Na3SnIrO5 (space group C2/m) was studied in hybrid DFT (HSE06), where its calculated VBM–CBM gap equals 2.50 eV.

Ti3Ta6C7Br2 (space group P3m1) (spin-paired calculation) was studied in r2SCAN+rVV10, where its calculated VBM–CBM gap equals 0.00 eV.

Within hybrid DFT (HSE06), Tl3CdSbO5 (space group P-1) is found to have a calculated VBM–CBM gap of 2.27 eV.

TaMoN2 (space group P4/mmm) was studied in DFT-PBE, where its calculated VBM–CBM gap equals 0.00 eV.